Simulation summary

crystal	space group	system	method	remark	result	expt.
HgSnCO	R3m	sheared by +5.4% between the [1-100] and [0001] axes	PBE+D3	without LO-TO splitting	highest optical phonon frequency at Γ 590 1/cm	-
FeGa	Pm-3m	-	r2SCAN meta-GGA	-	magnetic moment 1.12 μB/atom	-
ScZnInO4	R3m	-	SevenNet-l3i5 (machine-learned potential)	-	formation energy -2.18 eV/atom	-
CdI2-type SnSe2	-	-	GW (G0W0@PBE)	-	computed direct gap Eg,dir 1.358 eV	smallest direct gap = 1.97 eV (CdI2 type, single crystal, 77 K, allowed direct transitions, optical absorption edge)